Calculated properties

## Li2FeP2Se6 in #149
PET-OMat-S (machine-learned potential) results
lowest optical phonon frequency at Γ (imaginary shown as negative): 49.46 cm-1

## SiWO4 in #65
SevenNet-0 (machine-learned potential) results
lowest optical phonon frequency at Γ (imaginary shown as negative): 68.37 cm-1